First-principles data

crystal, system, method, remark, out-of-plane IR intensity per cell [km/mol]
a-SiO2 surface at a coverage of 4.1 OH/nm², "band of the O-H stretch of hydrogen-bonded OH bonded to Si (the lower in wavenumber of 2 such; one mode per cell) at the reacting site after the step O-H* + O-Hf(OH)3* → (O)2Hf(OH)2* + H2O (earlier: HfCl4 binds at O-H and loses Cl as HCl, then H2O replaces the grafted group's Cl with OH, releasing HCl (three times)), 1.5 nm² cell", PBEsol, "not checked against measurements; one small patch, and a learned potential made the glass; the product may have lower forms", 340